compound  system  functional  remark  result
amorphous InGaZnO4 of low density (5.53 g/cm³)  24 Ga atoms, defect-free, quenched sample 8  r²SCAN with semicore states  such values missed their lab check; a learned potential made the glass  mean absolute ⁷¹Ga quadrupolar coupling constant C_Q over all sites 17.6 MHz; mean absolute ⁷¹Ga quadrupolar coupling constant C_Q over the 20 sites coordinated by 4 O atoms 17.4 MHz; mean absolute ⁷¹Ga quadrupolar coupling constant C_Q over the 4 sites coordinated by 5 O atoms 18.3 MHz
amorphous oxide with a metal composition of In:Ga:Zn = 2:2:1  28 Ga atoms, defect-free, quenched sample 6  r²SCAN with semicore states  such values missed their lab check; a learned potential made the glass  mean absolute ⁷¹Ga quadrupolar coupling constant C_Q over all sites 17.6 MHz; mean absolute ⁷¹Ga quadrupolar coupling constant C_Q over the 19 sites coordinated by 4 O atoms 17.9 MHz; mean absolute ⁷¹Ga quadrupolar coupling constant C_Q over the 9 sites coordinated by 5 O atoms 17.0 MHz